Computed values

zinc germanium phosphide (space group P-4m2), Va_Zn[0], 32-atom supercell, referenced to the pure elements; PET-OMat-S (machine-learned potential); energy of formation: 2.57 eV